{"compound": "Ba₂Sr₂HfTiS₈", "space_group": "Amm2, #38", "method": "PBEsol", "remark": "doubtful: the cell and its end members may not have kept one structure", "E_mix (ref. BaSrTiS₄ and BaSrHfS₄, both I4mm) [meV/atom]": 1.772}